Computed values

At the HSE06 ΔSCF on r2SCAN geometries level, the selenium-hydrogen pair (Se(S)–Hᵢ) in 2H-MoS₂ (2H polytype, at the measured lattice, charge +1, atom: Se with 3 Mo at 2.53 Å and 7 S at 3.08 to 3.20 Å, part of the defect) (remark: such values missed their lab check, which had only other elements) shows a core-level Se 3d binding-energy shift (relative to Se on S's site at charge 0) of 0.43 eV. According to HSE06 ΔSCF on HSE06+D3(BJ) geometries, a Se atom (bonded to 3 W at 2.50 Å; 3.5 Å from the defect's centre; 1.4 Å into the monolayer WSe2 from the other interface) at a Se vacancy (charge -1; spin moment 1 μB; 1.6 Å into the monolayer WSe2 from the interface) in a stack of amorphous HfO₂ on single-layer WSe₂ (remark: atoms' shifts narrowly missed their lab check; one small model of the interface; the mean of any spin-split line) has a core-level Se 3d binding-energy shift (relative to the mean line inside the monolayer WSe2 without the defect) of -0.56 eV.